First-principles data

V_O defect in the interface region of a-SiO<sub>2</sub> on a-InGaZnO<sub>4</sub>, interface model 2, a-InGaZnO<sub>4</sub> side, 3.2 Å from interface 1, local coordination 2 Ga + 1 Zn by r²SCAN (remark: one site in one model; the glass itself may hold the carrier; a nearby site is lower; a lower state of another sort isn't counted; not converged with the cell's size; a lower structure may be missing; the same calculation in HSE06 missed its lab check) => thermodynamic transition level ε(+2/0) relative to the valence band maximum of amorphous InGaZnO<sub>4</sub> 1.36 eV